First-principles data

Hf2SiC(21-30) slab [P63/mmc]
functional: r2SCAN
electron work function: 3.19 eV

Sc2AgZn(110) slab [Fm-3m]
functional: r2SCAN
electron work function: 3.78 eV

CoPt [R-3m], (0001) surface
functional: r2SCAN
electron work function: 5.23 eV

Ti2MoN3 [P-3m1], (01-12) surface
functional: r2SCAN
electron work function: 3.10 eV

Pt3PbSb2(130) slab [Cmcm]
functional: r2SCAN
electron work function: 4.46 eV

Sm18Si4As17(0001) slab [R-3m]
functional: r2SCAN
electron work function: 4.88 eV

HfPt5Al(001) slab [P4/mmm]
functional: r2SCAN
electron work function: 4.56 eV

Sc4AlZrN4(10-18) slab [P63/mmc]
functional: r2SCAN+rVV10
electron work function: 3.20 eV

HfTaSi [Pnma], (210) surface
functional: r2SCAN
electron work function: 4.37 eV

MnFe2B(201) slab [Pnma]
functional: r2SCAN
electron work function: 4.42 eV

MgPtGa2(111) slab [Cmcm]
functional: r2SCAN
electron work function: 4.07 eV

Fe4Pd4B(211) slab [I4/mmm]
functional: r2SCAN
electron work function: 4.52 eV

K2Mo9N12 [P-31m], (0001) surface
functional: r2SCAN
electron work function: 1.61 eV

LiCr4N5(1-22) slab [P-1]
functional: r2SCAN
electron work function: 4.30 eV

Bi3Te4(0001) slab [R-3m]
functional: r2SCAN+rVV10
electron work function: 4.43 eV

CsY3Te4(01-15) slab [R-3m]
functional: PBEsol
electron work function: 2.76 eV